First-principles data

Task: estimate the r²SCAN result for HNaTe [#11].
Answer: static relative permittivity 9

Q: What does optPBE-vdW give for Au2BInS4 [#82]?
A: The density of states N(E) averaged over approximately E_F ± 0.2 eV is 0.094 states/eV per atom.

Task: estimate the MS0 result for CaCoY [#63] (without spin polarization).
Answer: density of states N(E) averaged over approximately E_F ± 0.4 eV 0.977 states/eV per atom

Task: estimate the MVS result for Pt4NiCu3 [P4/mmm] (+3% uniaxial strain along [100]).
Answer: density of states N(E) averaged over approximately E_F ± 0.2 eV 0.631 states/eV per atom, spin polarization near the Fermi level -41.32 % and highest spin moment of any atom 0.991 Bohr magnetons